Calculated properties

| compound | case | theory | remark | result |
|---|---|---|---|---|
| gaseous MoH2(CH3O)Cp(CO)2 | - | ωB97X-D3(BJ) | a species has a lower, rearranged form | permanent electric dipole moment (μ) 3.50 D |
| gaseous InC9H22NO2, the monomer of In2(C7H16NO2)2(Me)4 (C7H16NO2 has SMILES COCCNCC(C)(C)[O-]) | from the crystal structure (P1̄, Z = 2, primitive cell), Al-analogue packing assumed (hypothetical) | rev-vdW-DF2 | - | net dipole moment 4.87 D |